formula	symmetry	system	method	remark	result
4H-SiC (space group P6₃mc) in which Sn replaces 2.78% of the Si atoms (1.3×10²¹ cm⁻³)	-	r2SCAN cell dimensions of the dopant-free crystal, periodic neutral dopants, h site 4-fold coordinated by C, local point group 3m, spin-orbit effects excluded	DFT (r2SCAN)	not checked against measurements; another form is close in energy, and other methods may prefer it	dopant scattering potential for electrons (rms matrix element times cell volume, between states 0.79 Å⁻¹ apart and 0.40 eV from the band edge) 10 eV Å³
Zn at the Σ7 (21-30)[0001] symmetric tilt grain boundary in hcp Ru	-	substituting for Ru, 1.64 solute atoms per nm²	LAK + Landauer transport	the same calculation in r2SCAN missed its lab check on pure metals' clean boundaries; may not be converged	specific resistance added to the clean boundary's 0.14 fΩ m²; specific resistance 0.719 fΩ m²; mean electron reflection probability 51.4 %; Landauer conductance per area 0.7145 ×10¹⁵ S/m²
fluorinated monoclinic HfO2(-111), with 18.3 F per nm²	-	surface Hf atom (bonded to 3 F and 4 O; 2.7 Å below the surface's top heavy atom; one of 3 alike)	HSE06 ΔSCF on r²SCAN+rVV10 geometries	its lab check passed, but had no case like this; the surface is metastable, as it has a lower form; its calibration, in a metal, may not carry over; less sure for a transition metal in a compound	core-level Hf 4f7/2 binding energy (from the vacuum level, calibrated to one measured line) 24.72 eV
tetragonal (P42/nmc) ZrO2 with Sb on 18.8% of the cation sites and compensating vacancies on 4.69% of the O sites	-	stress-free, one quasi-random Zr26Sb6O61 cell	DFT (PBEsol)	the same calculation in r2SCAN+rVV10 missed its lab check; the tetragonal cell is distorted, and is tetragonal only on average	mean static permittivity (at fixed strain) 35.1; lowest principal static permittivity (at fixed strain) 27.0; middle principal static permittivity (at fixed strain) 37.2; highest principal static permittivity (at fixed strain) 41.3
gaseous aluminium triiodide (AlI3)	-	Al atom (bonded to 3 I), gas phase, single molecule	PBEsol ΔSCF on r²SCAN+rVV10 geometries	its lab check passed, but lacked some of these elements	core-level Al 2p3/2 binding-energy shift (relative to Al bonded to 3 Cl in gaseous AlCl3) -0.90 eV
bare TiN(100)	-	surface Ti atom (bonded to 5 N, and to O of the adsorbate; 0.1 Å below the adsorbate-free surface's top heavy atom; one of 2 alike) beside intact adsorbed hexafluoroacetylacetone (enol), coverage 0.86 per nm²	r²SCAN ΔSCF on r²SCAN+rVV10 geometries	its lab check passed, but had no case like this; its calibration, in a metal, may not carry over; at best metastable, as a reacted form is lower	core-level Ti 2p3/2 binding energy (from the Fermi level, calibrated to one measured line) 455.00 eV
non-crystalline InGaZnO4 formed by cooling at 270 kelvin per picosecond	-	O atom (bonded to 3 In and 1 Zn; 3.57 Å from the defect) at interstitial H (charge -1; as a hydroxyl; nearest metals Zn at 2.5 Å, In at 2.7 Å, Ga at 2.9 Å, In at 3.0 Å and In at 3.0 Å)	LAK on r²SCAN geometries	such values missed their lab check; a learned potential made the glass; it may ionize in a larger cell; metals trap two of the electrons, and in HSE06 such forms are almost never as stable as charge +1	quadrupole coupling C_Q of ¹⁷O 2.98 MHz
alpha-quartz SiO2	P3221	As on Si's site next to interstitial H, charge 0, C1 symmetry, atom: the defect's H, with 1 O as neighbours	DFT (r2SCAN)	-	distance H···O (to the nearest acceptor that the O-H faces) 1.74 Å; distance O···O (to the nearest acceptor that the O-H faces) 2.69 Å; angle O-H···O (to the nearest acceptor that the O-H faces) 164 degrees
gas-phase reaction SiCl3OCH(CH3)2 → SiCl3OCHCH3 + CH3	-	-	RPBE//PBE0-D3(BJ)	not checked against measurements	reaction enthalpy at 298 K 319.7 kJ/mol
dissociation of Si(NCO)2⁺ into Si(NCO) and NCO⁺ in the gas phase	-	-	ωB97M-V//ωB97X-D3(BJ)	not checked against measurements	dissociation energy at 0 K 7.30 eV
reaction YCl2(SH)(g) → YCl(SH)(g) + Cl(g)	-	-	B2GP-PLYP-D3(BJ)//ωB97X-D3(BJ)	not checked against measurements	bond dissociation energy at 0 K 5.29 eV
the aqueous cleavage of the Si-Ge bond of SiH(GeH3)2-GeH3 (a cluster model of SiGe) by water	-	3 further explicit waters, in pure water, associative path	ωB97M-V/SMD//B3LYP-D4	this method missed its lab check; ωB97M-V's barriers for Ge and SiGe are far above those from measured etch rates	Gibbs energy barrier at 25 °C (largest rise from the reactants or any minimum reached first) 119.6 kJ/mol; log10 of the Eyring rate per bond in s⁻¹ (25 °C, in pure water) -8.2